Computed values

compound & method & remark & dissociation energy D_0 [eV] \\
\hline
gas-phase dissociation Al(NEtMe)3⁻ → Al(NEtMe)2 + NEtMe⁻ & ωB97M-V//ωB97X-D3(BJ) & not checked against measurements; the ion is at best metastable & 3.15 \\